Formula & Space group & System & Functional & Remark & Result & expt. \\
\hline
rhombohedral Y₂ScInN₄ & R3m & -4.5% biaxial strain parallel to (0001) & r2SCAN meta-GGA & - & hole effective mass mh* harmonically averaged over directions 0.431 m0; energy difference ΔE with respect to the unstrained lattice 76.42 meV/atom; mean in-plane normal stress in the tension-positive convention -21.61 GPa & - \\
orthorhombic caesium peroxide & Immm & - & DFT (PBE) & - & hole effective mass mh* harmonically averaged over directions 1.996 m0 & - \\
TiPt₂S₂Se₄ & - & two-dimensional structure, εxx = +2%, other strain components zero, x ∥ shortest lattice vector & DFT-LDA & - & hole effective mass mh* harmonically averaged over directions 0.354 m0 & - \\
tetragonal Mg₂ZnO₃ & I4/mmm & -1.6% biaxial strain parallel to (001) & GLLB-SC & - & hole effective mass mh* harmonically averaged over directions 0.881 m0 & - \\
tetragonal Ba₃ZnP₂Te & P4/mmm & - & revTPSS & doubtful: the gap is so narrow that the bands may be inverted & hole effective mass mh* harmonically averaged over directions 0.385 m0 & - \\
zinc-blende GaP & F-43m & +2% uniaxial strain along [110], other dimensions held & DFT (PBEsol) & - & hole effective mass mh* harmonically averaged over directions 0.203 m0; energy difference ΔE with respect to the unstrained lattice 3.965 meV/atom; tension-positive uniaxial stress 3.132 GPa & unstrained GaP (F-43m): hole mass 0.5 m_e (298 K) \\
orthorhombic Al₄AsPSb₂ & Fmm2 & - & r2SCAN meta-GGA & - & hole effective mass mh* harmonically averaged over directions 0.357 m0 & - \\
rhombohedral HfSiC₂ & R3m & - & DFT (PBE) & doubtful & hole effective mass mh* harmonically averaged over directions 1.318 m0 & - \\
In3GaTe4 & - & sheet & TPSS & - & hole effective mass mh* harmonically averaged over directions 2.703 m0 & - \\
orthorhombic Ba₂SrTi₂SnO₉ & Cmmm & - & PBE+rVV10L & doubtful & hole effective mass mh* harmonically averaged over directions 1.171 m0 & - \\
GeSi3O8 & C2/m & +1% biaxial strain in the (100) plane & revPBE+D3(BJ) & - & hole effective mass mh* harmonically averaged over directions 1.260 m0 & - \\
Ga7AlP8 & P-4m2 & -2.4% biaxial strain in the (001) plane & r2SCAN+D3(BJ) & - & hole effective mass mh* harmonically averaged over directions 0.252 m0; energy difference ΔE with respect to the unstrained lattice 11.51 meV/atom; mean in-plane normal stress in the tension-positive convention -3.951 GPa & - \\
Sb2S3 & - & sheet, -0.75% biaxial strain in its plane & DFT (PBEsol) & - & hole effective mass mh* harmonically averaged over directions 1.866 m0; energy difference ΔE with respect to the unstrained lattice 0.528 meV/atom; avg. in-plane σ2D (tension > 0) -0.258 N/m & - \\
rhombohedral yttrium monoaluminate & R3̄c & - & DFT (PBE) & - & hole effective mass mh* harmonically averaged over directions 0.935 m0 & - \\
α-Sr₃P₂O₈ & - & uniaxial strain ∥ [112̄0]: +2%, transverse dimensions constant & LAK & - & hole effective mass mh* harmonically averaged over directions 2.232 m0; energy difference ΔE with respect to the unstrained lattice 2.207 meV/atom; tension-positive uniaxial stress 2.974 GPa & - \\
monoclinic BiSb₃Se₄Te₂ & Pm & (001)-plane biaxial strain: +3%, cell clamped out of plane & PBE+D3(BJ) & doubtful & hole effective mass mh* harmonically averaged over directions 0.194 m0 & - \\
monoclinic Mo₄S₄SeTe₃ & Cm & +0.8% biaxial strain parallel to (100) & GLLB-SC & doubtful: the gap is so narrow that the bands may be inverted & hole effective mass mh* harmonically averaged over directions 2.001 m0 & - \\
α-trisilicon tetranitride & - & +0.8% strain applied along the [112̄0] axis & GFN1-xTB (tight binding) & doubtful & hole effective mass mh* harmonically averaged over directions 2.381 m0 & - \\
monoclinic GeSi₉ & Cm & +1% strain applied along the [010] axis & LAK & - & hole effective mass mh* harmonically averaged over directions 0.226 m0 & - \\
monoclinic calcium bromide chloride & P2/m & -1.2% biaxial strain parallel to (001) & DFT (PBEsol) & doubtful & hole effective mass mh* harmonically averaged over directions 1.527 m0 & - \\
GeBi2Sb2Te7 & P3m1 & - & DFT-LDA & doubtful: the gap is so narrow that the bands may be inverted & hole effective mass mh* harmonically averaged over directions 0.049 m0 & - \\
ZnHgBr₄ & - & two-dimensional structure, ε_biax = +3.6% in plane & PBE+D4 & - & hole effective mass mh* harmonically averaged over directions 0.989 m0; energy difference ΔE with respect to the unstrained lattice 13.75 meV/atom; avg. in-plane σ2D (tension > 0) 1.337 N/m & - \\
Ag6SiMoO8 & R3 & - & PBEsol+U & doubtful: it relaxed to a cell whose proportions differ from the given one's by over 8% & hole effective mass mh* harmonically averaged over directions 3.511 m0 & - \\
tetragonal Pb₂TiHfO₆ & P4/mmm & - & DFT (PBE) & - & hole effective mass mh* harmonically averaged over directions 0.421 m0 & - \\